First-principles data

formula	symmetry	case	theory	remark	magnetic moment per atom [Bohr magnetons per atom]
CrAu$_8$Ag$_2$	P$\bar{1}$	(100)-oriented surface, 9.8 Å thick	HSE06	not the ground state	0.40
FrCrSe2	R-3m	(11-20) surface, 3.9 Å film	r²SCAN	-	0.75
Pd$_2$Pt$_3$Ni$_2$	Fmm2	-	PBEsol	-	0.27
MnSi2	I4/mmm	-	HSE06	-	0.33
UPt$_2$Sn	P6$_3$/mmc	(11$\bar{2}$0)-oriented surface, 10.3 Å thick	LDA	-	0.37
Ti3Au4	I4/mmm	(100) surface, 6.7 Å film	PBEsol	-	0.12
VSn$_4$Se$_{10}$	C2/m	-	r²SCAN+D3(BJ)	-	0.07
GdCd2	P6/mmm	(11-20) surface, 7.4 Å film	HSE06	-	2.82
MgFe2	P63/mmc	(10-10) surface, 8.3 Å film	WC	-	1.62
CoV	Pm$\bar{3}$m	-	PBEsol	-	0.91
CaIrO3	Cmcm	(110) surface, 6.0 Å film	r²SCAN	doubtful	0.12
NaCl-type plutonium monoantimonide	-	(001)-oriented surface, 9.2 Å thick	r²SCAN	-	2.50